First-principles data

B20 MnSi, (001) facet, 6.7 Å thin film
functional: DFT (PBEsol)
surface energy γ: 2.46 J m⁻²